Calculated properties

compound	space group	functional	result
LaYNiCu	Amm2, no. 38	r2SCAN meta-GGA	elastic modulus c11 92.6 GPa; elastic modulus c12 48.1 GPa; elastic modulus c13 54.6 GPa; elastic modulus c22 82.9 GPa; elastic modulus c23 48.6 GPa; elastic modulus c33 70.3 GPa
Ca2Rh5Ge4	Fmmm, no. 69	r2SCAN meta-GGA	reflectivity (450 nm) 43 %; reflectivity (550 nm) 51 %; reflectivity (633 nm) 56 %; reflectivity (650 nm) 57 %
ZnB2O4	C2/c	r2SCAN meta-GGA	first-neighbor distance r(B–O) 1.44 Å; first-neighbor distance r(Zn–O) 2.01 Å
K2EuF5	Pnma, no. 62	r2SCAN meta-GGA	average Bader volume of K 18.5 Å³; average Bader volume of Eu 14.8 Å³; average Bader volume of F 15.9 Å³
Al2P2Se6	R3	r²SCAN+rVV10	electron density-of-states effective mass 0.39 m0; effective density of states for electrons at T = 300 K 6.1e+18 per cm³; splitting between the lowest and second-lowest conduction bands 1.13 eV; hole effective mass 0.66 m0; hole DOS mass m_dh 4.3 m0; effective valence band density of states (300 K) 2.2e+20 per cm³
Rh3PtZn4	R-3m	r2SCAN meta-GGA	volume-specific absorption cross-section σ_abs/V of a small sphere in H₂O (400–700 nm) 19 μm²/μm³; volume-specific absorption cross-section σ_abs/V of a small sphere in H₂O (700–1350 nm) 7.3 μm²/μm³
Sc6CuZn5	Cmmm, no. 65	r2SCAN meta-GGA	average interband ε₂ between 800 and 2500 nm 9.3
BaRh5Sb3	Cmcm	r2SCAN meta-GGA	volume-specific absorption cross-section σ_abs/V of a small sphere in H₂O (400–700 nm) 20 μm²/μm³; volume-specific absorption cross-section σ_abs/V of a small sphere in H₂O (700–1350 nm) 4.7 μm²/μm³